Compound  Symmetry  Method  Remark  Result
Hf2GaN  Cm  GAM  -  electronic density of states near the Fermi level (within about 0.4 eV) 0.331 states/eV per atom
GeMoP  P4/nmm  vdW-DF-cx  doubtful: it includes the strain energy of another functional's geometry  formation enthalpy -0.10 eV atom⁻¹